Computed values

NiSi2 (fluorite, C1), Σ11 (113)[1-10] symmetric tilt GB, Al on Si site, one solute per 0.72 nm² of boundary area by GGA-PBEsol (remark: not checked against measurements) -> min E_seg vs. substitutional solute in bulk NiSi2 (E_seg < 0: segregation favored) 0.05 eV